Simulation summary

Task: estimate the vdW-DF-C09 result for the strontium tantalum oxide SrTaO2 [C2/m, #12].
Answer: V/N 13 A^3/atom

Task: estimate the PBEsol result for Al7As4Sb3 [R3, #146].
Answer: V/N 25 A^3/atom

Task: estimate the SCAN+rVV10 result for the U-Ag-Al compound UAgAl [P63/mmc, #194].
Answer: V/N 19 A^3/atom

Q: What does PBEsol give for LaHfNO2 [Pmma]?
A: The V/N is 14 A^3/atom.